With r2SCAN+rVV10//rev-vdW-DF2, we obtain for adsorbed SiCl2I on the Si termination of C49-TiSi2(021) (indexed with a < c < b) (remark: the same calculation in rev-vdW-DF2 missed its lab check; the surface itself rearranges; a bond is so stretched that an adsorbate may be little more than its pieces; some starts fell apart, so it may be short-lived) an E_f (vs. HCl(g), SiH4(g), HI(g), H2(g)) of -3.40 eV.
With scalar-relativistic r2SCAN, we obtain for the hydrogen–phosphorus neutral-atom pair in isolation (lowest-energy electronic state found) a ΔE from the lowest to the next-lowest electronic configuration found at R = 0.05 Å of 0.50 eV, a ΔE from the lowest to the next-lowest electronic configuration found at R = 0.07 Å of 0.74 eV, a ΔE from the lowest to the next-lowest electronic configuration found at R = 0.1 Å of 0.94 eV, a ΔE from the lowest to the next-lowest electronic configuration found at R = 0.125 Å of 0.96 eV, a ΔE from the lowest to the next-lowest electronic configuration found at R = 0.15 Å of 0.92 eV and a ΔE from the lowest to the next-lowest electronic configuration found at R = 0.2 Å of 0.82 eV.
With DFT (r2SCAN), we obtain for Ca_i in amorphous Si4O5N2 (defect charge 0, ensemble average over cells) (remark: a learned potential made the glass) a Bader net charge q_B of Ca at the initial site of the migration path of 1.65 e, a total spin moment at the initial state (IS) of the hop of 0 Bohr magnetons, a nearest-neighbor distance of Ca in the initial state of migration of 2.28 Å and an E_strain(IS) of the amorphous host, migration of 5.22 eV.
With LAK on r2SCAN geometries, we obtain for an In atom (bonded to 5 O; to 4 O without the defect; 2.42 Å from the defect) at interstitial H (charge -1; as a hydroxyl; nearest metals In at 2.4 Å, Zn at 2.5 Å, Ga at 2.6 Å, Zn at 2.9 Å and In at 3.0 Å) in InGaZnO4 in the amorphous phase (remark: such values missed their lab check, which had only other elements; a learned potential made the glass; the structure isn't a minimum in HSE06; it may ionize in a larger cell; metals trap two of the electrons, and in HSE06 such forms are almost never as stable as charge +1) a ¹¹⁵In nuclear quadrupole coupling constant (C_Q) of -309 MHz.
Calculations on gaseous Si(GeH3)(OMe)3 (name: (germyl)trimethoxysilane) with B2GP-PLYP-D3(BJ)//ωB97X-D3(BJ) (remark: not checked against measurements; the ion is at best metastable) yield an electron affinity (adiabatic) of -0.66 eV and a first VDE of the corresponding monoanion of 0.82 eV.
Calculations on the step along [01-1] (that of faces tilted towards (111)) on the (211) surface of molybdenum (Mo) (Im-3m) (unreconstructed monolayer-high step modeled by a (855) vicinal slab with 11.7 Å terraces, at the Mo site having 13 neighbors within a radius of 3.25 Å) with DFT (PBEsol) yield an outward relaxation perpendicular to the vicinal surface relative to the bulk-terminated position of 0.09 Å, an average bond length change relative to bulk of -0.8 % and a centre of the occupied d band (ε_d − E_F) of -2.66 eV.
With ωB97M-V//ωB97X-D3(BJ), we obtain for the reaction NbF3Cl2⁺(g) → NbF2Cl2⁺(g) + F(g) (remark: not checked against measurements) a fragmentation energy at 0 K of 2.02 eV.
With hybrid DFT (HSE06), we obtain for Si dangling bond back-bonded to one Ge, one O and one Si near the interface of HfO2/SiO2 on Si0.75Ge0.25(001) pseudomorphically strained to Si (0.6 Å into the Si0.75Ge0.25 from interface 1, the upper (001) face of Si0.75Ge0.25 against SiO2, total charge 0, reaction: Si• + NH3 → Si-NH2 + H) (remark: one path at one site in one model; the bonds that change differ from those named; the released atom ends up bonded, not free; the products have a lower arrangement; not checked against measurements) a reverse barrier of 0.23 eV.
Calculations on the silicon–scandium neutral-atom pair in isolation (lowest-energy state found, μ > 0 for Sc(δ+) polarity) with scalar-relativistic r2SCAN yield an electric dipole moment at an internuclear distance of 1.6 Å of 1.46 D, an electric dipole moment at an internuclear distance of 1.8 Å of 3.68 D, an electric dipole moment at an internuclear distance of 2 Å of 5.00 D and an electric dipole moment at an internuclear distance of 2.2 Å of 3.55 D.
With DFT (r2SCAN), we obtain for zinc blende ZnO with Li on 25% of the cation sites and Sc on 25% of the cation sites (stress-free, one quasi-random Zn24Li12Sc12O48 cell) (remark: the same calculation in HSE06 missed its lab check) a calculated bandgap (counting any defect levels) of 2.10 eV.
With r2SCAN + spin-orbit coupling + Boltzmann transport with a constant mean free path, we obtain for V2Al5Ge5 (Cmcm) (DFT-r2SCAN optimised structure, a_0 < c_0 < b_0) (remark: the same calculation in r2SCAN missed its lab check; the mean Hall coefficient's sign depends on the scattering that is assumed) an ordinary Hall effect (OHE) coefficient in a weak a-axis magnetic field at 295 K (negative for electrons) of 0.958 ×10⁻¹⁰ m³/C, a low-field Hall coefficient R_0 for H ∥ b at T = 295 K of -4.56 ×10⁻¹⁰ m³/C, an initial slope dρ_H/dB of the ordinary Hall resistivity at 295 K for B ∥ c (negative if electron-like) of 2.01 ×10⁻¹⁰ m³/C and a low-field ordinary Hall constant at 295 K, averaged over field directions (positive if hole-like) of -0.530 ×10⁻¹⁰ m³/C.
Calculations on gaseous OPh (name: phenoxyl radical) with ωB97M-V//ωB97X-D3(BJ) yield a C-centred 2p character of the orbital holding the additional electron in the structurally relaxed anion of 66 %, an O-centred 2p character of the orbital holding the additional electron in the structurally relaxed anion of 33 % and an RMS radius of the excess-electron orbital in the relaxed anion of 2.1 Å.
Calculations on one Pb atom on free-standing pristine monolayer 1H-TaS2 (where it lands) with rev-vdW-DF2 yield a Bader charge on the Pb atom of 0.98 e, a Hirshfeld magnetic moment of Pb of 0.00 Bohr magnetons, a total magnetization of 0 Bohr magnetons, a nearest-neighbor Pb–S distance of 2.70 Å and a nearest-neighbor Pb–Ta distance of 3.41 Å.
With harmonic transition-state theory on r2SCAN+rVV10//rev-vdW-DF2, we obtain for COOH* → CO2* + H* on the Si-terminated (10-11) surface of hexagonal MoSi2 (remark: the same calculation in rev-vdW-DF2 missed its lab check on barriers; the surface itself rearranges) a lg(k_fwd/s⁻¹) at 200 °C of 3.8, a lg(k_fwd/s⁻¹) at 300 °C of 5.4 and a lg(k_fwd/s⁻¹) at 400 °C of 6.6.
With r2SCAN+rVV10, we obtain for 3-hexyne adsorbed on bare cobalt(0001) (surface cell area 0.84 nm²) a change in the cell's dipole moment on adsorption (positive if its positive end points outward) of 0.49 e Å, an adsorption-induced change in work function, ΔW of -1.06 eV, a vibrational zero-point term in the adsorption energy of -0.01 eV and a harmonic adsorption entropy at 250 °C and 1 bar of -204 J/(mol K).
Calculations on Zn-doped Σ5 (001) twist grain boundary in fcc Cu (1 solute atom per 0.64 nm²) with DFT (r2SCAN) (remark: only its sign was checked against measurements) yield a Δ(2γ_int) per solute atom in the Rice-Wang model, solute at its most stable site on either fracture surface (negative = embrittling) of -0.16 eV and a work of separation with solute minus that without, per area (solute at the most stable site of either fracture surface) of -0.04 J m-2.
Calculations on an O atom (bonded to 3 Ga at 1.88 to 2.06 Å) in Ga2O3 in the amorphous phase (defect-free quenched configuration #1) with HSE06 on r2SCAN geometries (remark: such values missed their lab check; a learned potential made the glass) yield a NQCC C_Q for ¹⁷O of 5.20 MHz.
Calculations on the gas-phase reaction Ge2H6 + H2O → GeH2(GeH3)(OH) + H2 with transition-state theory on PBE0-D3(BJ) (remark: not checked against measurements; the barrier from the reactants' complex may be much higher) yield a log10 of the effective first-order rate constant in s⁻¹ for 100 Pa of coreactant at 200 °C of -17.3, a log10 of the effective first-order rate constant in s⁻¹ for 100 Pa of coreactant at 300 °C of -13.6 and a log10 of the effective first-order rate constant in s⁻¹ for 100 Pa of coreactant at 400 °C of -11.0.
Calculations on Mo on Al's site in α-Al2O3 (R-3c) with DD-RSH-CAM yield a d_min(Mo–O), q = +3 of 1.78 Å, an off-center distance of the Mo dopant, charge state +3 of 0.01 Å, a d_min(Mo–O), q = +2 of 1.81 Å, an off-center distance of the Mo dopant, charge state +2 of 0.04 Å, a d_min(Mo–O), q = +1 of 1.95 Å and an off-center distance of the Mo dopant, charge state +1 of 0.01 Å.
Calculations on Cu_C in 3C-silicon carbide (BTE-RTA, T = 300 K, n_def = 1 × 10^20 cm^-3, charge q = +3, Cu relaxed into a vacancy–Cu_i-like complex, phonon–electron scattering omitted) with HSE06 (partly with r2SCAN force constants) + T-matrix and Boltzmann transport (remark: the same calculation in r2SCAN missed its lab check on dopants that give free carriers; the defect's scattering is probably a little low; may not be converged in the phonon mesh; from a small supercell, whose images affect the defect strongly) yield a frequency below which phonons carry 50% of the heat of 1.9 THz and a phonon mean-free-path threshold below which 50% of heat conduction occurs of 3700 nm.
With DFT (PBEsol), we obtain for Sb_i in hexagonal lanthanum(III) oxide (lowest-energy structure on the migration pathway) (remark: not checked against measurements) a minimum principal component of the elastic dipole tensor, charge state -1, Fermi level at the valence band maximum (positive for expansion) of 20.7 eV, an intermediate principal value of the elastic dipole tensor (positive = expansive) for charge state -1, Fermi level at the VBM of 23.8 eV and a maximum eigenvalue of the elastic dipole tensor P_ij for q = -1 and E_F = E_VBM (positive = expansive) of 47.0 eV.
With ωB97M-V//ωB97X-D3(BJ), we obtain for the gas-phase ion-pair formation e⁻ + SbCl2(NHMe) → SbCl(NHMe)⁺ + Cl⁻ + e⁻ (remark: not checked against measurements) a 0 K thermochemical limit for the reaction of 6.97 eV.
Calculations on dissociative electron attachment to gas-phase SiF3(NCO) forming NCO⁻ and SiF3 with ωB97M-V//ωB97X-D3(BJ) (remark: not checked against measurements) yield a 0 K thermochemical limit for the reaction of 2.04 eV.
With RPBE//r2SCAN+rVV10, we obtain for the removal of one surface atom as H2O(g) on hydroxylated wurtzite ZnO(0001) with 5.6 bridging OH per nm², after adsorbing 3.7 HF per nm² (1.08 nm² supercell) (remark: not checked against measurements; a rebuilt layer, which a real surface needn't reach; an upper bound; the polar slab has an unscreened field) an energy cost of removal at the easiest site found, with any ligands abstracted from the surface of 0.77 eV.